Computed values

We ran rev-vdW-DF2 on SiCl4 on NiSi(111) (Ni/Si termination) precovered by 1-dimethylamino-2-propoxide at 1.9 per nm² (1.54 nm² cell, dmap: 1-dimethylamino-2-propoxide) (remark: this method missed its lab check on clean surfaces; the layer has a lower arrangement that the search missed) and found that its surface binding energy of the adsorbate, Eb (negative if bound) is -0.45 eV. We ran rev-vdW-DF2//r²SCAN+rVV10 on the reaction Mg* + Zn(CH3)2(g) → [1 Zn in Mg's place]* + Mg(CH3)2(g) at a top Mg atom (originally bonded to 5 O) on bare MgO(100) (1.41 nm² cell) (remark: not checked against measurements) and found that its reaction energy for the conversion step is 2.98 eV. When cubic zirconium(III) nitride (space group Fm-3m) (constant hydrostatic P = −2 GPa, tension ∥ [111], other σij relaxed, σ and ε referenced to the state under P alone) is calculated with r2SCAN (remark: past the first instability in r2SCAN), the tensile Cauchy stress σ at a strain of 20% is 60.1 GPa, the tensile Cauchy stress σ at a strain of 22.5% is 66.0 GPa, the tensile Cauchy stress σ at a strain of 25% is 71.4 GPa, the tensile Cauchy stress σ at a strain of 27.5% is 76.1 GPa, the tensile Cauchy stress σ at a strain of 30% is 80.3 GPa and the tensile Cauchy stress σ at a strain of 32.5% is 83.9 GPa. When the bound P–vacancy pair, with the vacancy on the C site, in cubic titanium(IV) carbide (space group Fm-3m) (P coordinated by 6 Ti) is calculated with r²SCAN+rVV10 on rescaled r²SCAN geometries (remark: not checked against measurements; the lowest interstitial has a host atom off its site, which may take a high barrier to reach; in the undisturbed crystal it would dissolve less, bind to vacancies more strongly and perhaps move faster), the interstitial P–vacancy binding energy without zero-point correction (positive = attractive) is 4.10 eV and the vacancy trap binding energy for the phosphorus interstitial (attraction positive, r2SCAN ZPVE included) is 4.10 eV. We ran LDA on polar orthorhombic (Pca21) Hf0.5Zr0.5O2 with Ba on 6.25% of the cation sites and W on 6.25% of the cation sites (stress-free, one quasi-random Hf14Zr14Ba2W2O64 cell) and found that its mean static relative permittivity at constant strain is 27.3, its static dielectric tensor component ε11 at fixed strain, with 1 along the long axis a is 23.3, its static relative permittivity εr along the b axis at constant strain is 31.1 and its static relative permittivity εr along the polar c-axis at constant strain is 27.5. We ran HSE06-D3(BJ)//r²SCAN+rVV10 on the etch step (*Ge)GeHCl2 → *GeCl + GeHCl(g) (GeHCl leaving) on H-terminated Ge(111) (one H per surface Ge atom) (supercell cross-section 1.25 nm²) (remark: its k-points omit Γ, so the gap may be too wide) and found that its computed electronic band gap of the thin slab prior to the step, with surface states included is 1.82 eV, its position of the slab's highest filled level prior to reaction, with the vacuum level set to zero is -5.32 eV, its E_LUMO (slab, before reaction, vs. vacuum) is -3.50 eV, its computed E_LUMO − E_HOMO of the reacted thin slab (surface states counted, any gas product removed) is 1.82 eV, its vacuum-referenced energy of the slab's highest occupied state after reaction and desorption of any volatile product is -5.18 eV and its lowest unoccupied energy level of the slab relative to vacuum after the reaction step and removal of any gaseous product is -3.36 eV. When a Zn atom (bonded to 5 O; 3.38 Å from the defect) at an O vacancy (charge +2; the missing O was bonded to 2 Ga and 1 Zn; nearest metals Ga at 2.0 Å, Zn at 2.5 Å, Zn at 3.1 Å, Ga at 3.2 Å and Zn at 3.4 Å) in amorphous oxide with a metal composition of In:Ga:Zn = 1:3:6 is calculated with r2SCAN (remark: not checked against measurements; a learned potential made the glass; includes a lasting rearrangement of the glass; without the cell's charged background, about 0.2 eV higher per unit of positive charge; with the core hole its sign may differ), the initial-state Zn 1s core-level shift (CLS) from the mean Zn binding energy in the defect-free film is 0.65 eV and the initial-state zinc 1s core-electron binding energy minus that of the same atom without the defect is 0.47 eV. We ran LAK on r²SCAN geometries on an O atom (of a hydroxyl; neighbours Ga at 1.87 Å (which has 4 O), Ga at 2.26 Å (5 O), In at 2.32 Å (6 O); H at 0.993 Å; 0.99 Å from the defect) at interstitial H (charge +1; as a hydroxyl; nearest metals Zn at 2.3 Å, Zn at 2.4 Å, Ga at 2.4 Å, Ga at 2.5 Å and In at 3.0 Å) in amorphous oxide with a metal composition of In:Ga:Zn = 2:3:1 (remark: such values missed their lab check; a learned potential made the glass) and found that its ¹⁷O quadrupolar coupling constant C_Q is -4.61 MHz and its EFG asymmetry parameter η is 0.63. When gaseous ZrCl3(hfac) (name: trichloro(hexafluoroacetylacetonato)zirconium) is calculated with B2GP-PLYP-D3(BJ)//ωB97X-D3(BJ) (remark: not checked against measurements), the vertical ionization energy is 10.85 eV, the ionization energy (adiabatic) is 10.15 eV, the vertical electron affinity EA_v is 2.28 eV, the EA_adiab is 3.00 eV and the anion VDE is 3.59 eV. When a gold dopant on an aluminum site in wurtzite aluminium nitride (space group P63mc) (charge 0, spin 1, about C1 symmetry, nucleus: Al with 4 N at 1.87 to 1.89 Å, 3.22 Å from the atom with the most spin) is calculated with HSE06 (remark: the isotropic part lacks core polarization), the ²⁷Al isotropic hyperfine coupling constant is -7.31 MHz and the b(²⁷Al) = (A∥ − A_iso)/2 is 0.34 MHz. When the 11 O atoms (those within 4 Å of the defect) at an O vacancy (charge 0; the missing O was bonded to 2 Ga and 1 Zn; nearest metals Ga at 1.4 Å, Ga at 1.5 Å, Zn at 2.1 Å, Zn at 3.1 Å and Ga at 3.1 Å) in amorphous Ga-Zn oxide (Ga:Zn = 2:1) is calculated with r2SCAN (remark: not checked against measurements; a learned potential made the glass), the average defect-induced change in the initial-state O 1s binding energy of the same atoms is -0.03 eV. When O-vacancy defect near the interface of an amorphous La2O3 film on amorphous HfO2 (d = 3.5 Å into a-La2O3 from interface 1, 4 La nearest neighbors, EF − EV(a-La2O3) = 0, O2-molecule chemical potential) is calculated with HISS (remark: one site in one model; the defect moves or rebonds away from this site; not converged with the cell's size; a lower structure may be missing; not checked against measurements), the ΔHf (q = +2) is -3.23 eV. When an O atom (of a hydroxyl; neighbours Ga at 1.91 Å (which has 4 O), Ga at 2.05 Å (6 O), Ga at 2.30 Å (6 O); H at 0.976 Å; 0.98 Å from the defect) at interstitial H (charge +1; as a hydroxyl; nearest metals Ga at 2.3 Å, Ga at 2.4 Å, Ga at 2.7 Å, Ga at 2.7 Å and Ga at 3.0 Å) in amorphous Ga2O3 is calculated with r²SCAN ΔSCF (remark: a learned potential made the glass; without the cell's charged background, about 0.2 eV higher per unit of positive charge), the ΔBE(O 1s) relative to the O mean in the defect-free film is 1.72 eV. When an added F atom (bonded to 1 Ge at 1.75 Å; 1.0 Å into the amorphous SiO2 from the interface) at a Ge dangling bond (backed by two Ge and one Si) with added F (charge 0; 0.2 Å into the amorphous SiO2 from the interface) in a stack of SiO2/Si0.25Ge0.75(001) stack (unstrained substrate) is calculated with HSE06 ΔSCF (remark: atoms' shifts narrowly missed their lab check; one small model of the interface; the alloy is an ordered stand-in), the F 1s line position on the binding-energy scale (Si0.25Ge0.75 VBM at zero, calibrated to one measured line) is 683.96 eV. We ran r2SCAN on a cadmium dopant on an indium site in c-indium sesquioxide (In site with 6 O ligands, mean bond length 2.19 Å, net spin moment 2 μB when the charge is +1 and 1 μB when it is 0) (remark: the same atoms are lower as another defect; from an extrapolated curve; such barriers missed their lab check, and real ones can be far lower) and found that its classical e⁻ capture barrier (CCD curve crossing, q_initial = +1) is 0.80 eV and its Marcus-theory energy barrier to electron capture, initial charge +1 is 1.18 eV. We ran r²SCAN+rVV10 on polar orthorhombic (Pca21) HfO2 with V on 12.5% of the cation sites and N on 6.25% of the anion sites (stress-free, one quasi-random Hf28V4O60N4 cell) and found that its mean static relative permittivity at constant strain is 25.5, its static dielectric tensor component ε11 at fixed strain, with 1 along the long axis a is 19.6, its static relative permittivity εr along the b axis at constant strain is 28.2 and its static relative permittivity εr along the polar c-axis at constant strain is 28.7. When the reaction WF6 → WF5* + F* (dissociative adsorption) on adsorbate-free monoclinic WO3(001) (periodic surface cell, 1.08 nm²) is calculated with r²SCAN+rVV10, the Bader partial charge of the reacting oxygen atom at the transition state is -1.06 e and the Bader partial charge of the reacting fluorine atom at the transition state is -0.69 e. We ran r²SCAN molecular dynamics on one impact of a neutral 50 eV Ar atom on bare Si(111), with adatoms and rest atoms (2×2) (incident along the normal, on a line that passes 1.28 Å from Si 1.3 Å below the top and 1.35 Å from Si 1.8 Å below the top, slab at 0 K, depths below the host's highest atom, negative above it) (remark: one trajectory, not a mean) and found that its potential energy gain after 23 fs is 15.42 eV, its potential energy gain after 28.8 fs is 12.58 eV, its potential energy gain after 58.7 fs is 25.39 eV, its potential energy gain after 202 fs is 28.41 eV, its potential energy gain after 328 fs is 23.14 eV and its potential energy gain after 496 fs is 19.69 eV. When a Ga atom (bonded to 4 O at 1.82 to 1.98 Å) in amorphous In-Ga oxide (In:Ga = 1:2) (defect-free, quenched sample 7) is calculated with r²SCAN with semicore states (remark: such values missed their lab check; a learned potential made the glass), the nuclear quadrupole coupling constant C_Q of ⁷¹Ga is -16.0 MHz. We ran PBEsol on a (110) superlattice of perovskite CaTiO3 and CaHfO3 (1 and 1 cation planes in turn, stress-free, space group P21/c, pseudocubic axes a ≤ b) (remark: the same calculation in r2SCAN+rVV10 missed its lab check) and found that its soft-mode frequency ωs in the a direction is 195 cm⁻¹, its frequency of the b-polarised soft phonon is 136 cm⁻¹, its frequency of the c-polarised soft phonon is 160 cm⁻¹, its soft-mode fraction of the ionic dielectric tensor component ε_ion,aa is 0.25, its b-axis soft-mode contribution normalized to the b-axis ionic dielectric constant is 0.13 and its soft-mode fraction of the ionic dielectric constant along c is 0.19. We ran optB88-vdW//rev-vdW-DF2 on the surface reaction Al(CH3)F2_ads → Al(CH3)F_ads + F_ads on single-crystal Pt(111) (remark: the same calculation in rev-vdW-DF2 missed its lab check; the top lies below the separated reactants or products) and found that its ETS relative to the gas-phase reactant is -0.35 eV. We ran ωB97X-D3(BJ) on NbF5 + CH3C(O)OH → Nb(CH3C(O)O)F4 + HF (protonolysis, gas phase) and found that its length of the first reactant's niobium–fluorine bond undergoing reaction is 1.87 angstrom, its Mayer bond index for the Nb-F bond that reacts in the first reactant is 0.93, its Hirshfeld charge of Nb in the first reactant is 1.16 e, its H–O interatomic distance for the bond undergoing reaction in the second reactant is 0.97 angstrom and its Mayer bond order (MBO) of the reactive H–O bond in the second reactant is 0.95. When one NH3 molecule in amorphous-phase As2Se3 (most favorable site in one cell, center to nearest glass atom 2.97 Å before insertion, shortest contact after insertion 2.64 Å for N–As) is calculated with r²SCAN+rVV10 (remark: not checked against measurements; a learned potential made the glass), the E_sol (vs. free gas, < 0 if bound) is -0.54 eV and the E_sol(with ZPE) − E_sol(without ZPE) is 0.08 eV. When an O vacancy with added NH near the interface of orthorhombic Hf0.5Zr0.5O2(100) on amorphous Al2O3 (at a depth of 0.7 Å in amorphous Al2O3 from interface 1) is calculated with HISS (remark: one site in one model; shallow levels aren't counted), the favoured charge state with the Fermi level at the valence band edge of orthorhombic Hf0.5Zr0.5O2 is 2 e and the stable charge state (EF at CBM of orthorhombic Hf0.5Zr0.5O2) is 0.00 e. We ran r2SCAN on a Ga atom (bonded to 4 O; 3.84 Å from the defect) at interstitial H (charge -1; as H on metal; nearest metals Ga at 1.6 Å, Ga at 2.3 Å, Ga at 2.8 Å, Ga at 2.9 Å and Zn at 3.0 Å) in gallium zinc oxide (amorphous, 5 Ga per 1 Zn) (remark: such values missed their lab check; a learned potential made the glass; usually not the lowest form at this charge) and found that its nuclear quadrupole coupling constant C_Q of ⁷¹Ga is 16.0 MHz and its EFG asymmetry parameter η is 0.46. When helium in an interstitial position in cubic hafnium(III) nitride (space group Fm-3m) (most favorable site, He coordination: 4 N + 4 Hf, reference state: He(g)) is calculated with r²SCAN+rVV10 on rescaled r²SCAN geometries (remark: not checked against measurements), the dissolution energy neglecting zero-point vibrations is 4.34 eV and the E_sol incl. r2SCAN ZPE is 4.48 eV. We ran HISS on an arsenic interstitial in cubic gallium monoarsenide (total spin moment of 1 μB in the 0 charge state and 0 μB in the -1 charge state, with a metastable structure in the 0 charge state) (remark: other motions may carry the capture; such barriers missed their lab check, and real ones can be far lower) and found that its Marcus-theory energy barrier to electron capture, initial charge 0 is 0.05 eV. We ran HISS on interstitial H at the interface between SiO2 and Si0.75Ge0.25(110) strained to the Si lattice (9.5 Å into the Si0.75Ge0.25 from interface 2, bonded to 2 Si at charge +1, bonded to 1 Si at charge -1, Fermi level at the VBM of Si0.75Ge0.25, against H2 molecules) (remark: one site in one model; not checked against measurements) and found that its ΔHf (q = +1) is 0.95 eV, its ΔHf (q = 0) is 1.93 eV and its ΔHf (q = -1) is 2.42 eV. When a scandium dopant on a hafnium site in ordered Hf0.5Zr0.5O2 (space group Pc) (net magnetization 1 μB (q = 0), 0 μB (q = -1)) is calculated with DD-r²SCAN (remark: the same atoms are lower as another defect; the host also self-traps holes; from an extrapolated curve; such barriers missed their lab check, and real ones can be far lower), the classical hole trapping barrier from configuration-coordinate potential energy curves, defect charge -1 before capture is 0.00 eV and the Marcus barrier for hole capture in charge state -1 is 0.00 eV. When Na migration by the vacancy mechanism in Nb2N (space group P-31m) (on Nb's site, paired with a vacancy of Nb) is calculated with PBEsol on r²SCAN geometries (remark: the same calculation in r2SCAN missed its lab check), the extrinsic diffusion activation energy (fixed vacancy concentration) is 3.31 eV. We ran rev-vdW-DF2 on r²SCAN+rVV10 geometries on lone Y atom on a substrate-free pristine InSe single layer (remark: the same calculation in r2SCAN+rVV10 missed its lab check; a lower state that displaces an atom of the sheet isn't counted) and found that its adsorption energy at the most stable site, relative to the isolated atom (positive = bound) is 3.54 eV. We ran HSE06 on Mn on Ga's site next to S on N's site in wurtzite GaN (space group P63mc) (charge +1, spin 2, about Cs symmetry, nucleus: N with 4 Ga at 1.96 to 1.98 Å, 2.75 Å from the atom with the most spin) and found that its p-projected spin magnetization within the atom's PAW sphere is 0.013 electrons.